{"compound": "MoRhSi", "space_group": "Pnma", "method": "r2SCAN", "nearest neighbours (Rh–Si) [Å]": 2.35, "nearest neighbours (Mo–Si) [Å]": 2.55}
{"compound": "CdO₁₂S₃Ti", "space_group": "#161", "method": "r2SCAN", "nearest neighbours (S–O) [Å]": 1.45, "nearest neighbours (Ti–O) [Å]": 1.94, "nearest neighbours (Cd–O) [Å]": 2.24}
{"compound": "B₂Ca₂O₅", "space_group": "#14", "method": "r2SCAN", "nearest neighbours (B–O) [Å]": 1.35, "nearest neighbours (Ca–O) [Å]": 2.28}
{"compound": "Au₄BiGe₃Sr₂", "space_group": "#115", "method": "r2SCAN", "nearest neighbours (Au–Ge) [Å]": 2.49, "nearest neighbours (Au–Bi) [Å]": 2.88, "nearest neighbours (Sr–Au) [Å]": 3.45}
{"compound": "Yb2CuGe4O12", "space_group": "P-1", "method": "r²SCAN+U", "nearest neighbours (Ge–O) [Å]": 1.73, "nearest neighbours (Cu–O) [Å]": 1.96, "nearest neighbours (Yb–O) [Å]": 2.20}
{"compound": "GeMgNa₂S₄", "space_group": "#82", "method": "r2SCAN", "nearest neighbours (Ge–S) [Å]": 2.22, "nearest neighbours (Mg–S) [Å]": 2.43, "nearest neighbours (Na–S) [Å]": 2.71}
{"compound": "Co3AuAl4", "space_group": "P4/mmm", "method": "r2SCAN", "nearest neighbours (Co–Al) [Å]": 2.47, "nearest neighbours (Au–Al) [Å]": 2.62}
{"compound": "In₇MgSr₂", "space_group": "#115", "method": "r2SCAN", "nearest neighbours (In–In) [Å]": 2.79, "nearest neighbours (Mg–In) [Å]": 2.93, "nearest neighbours (Sr–In) [Å]": 3.65}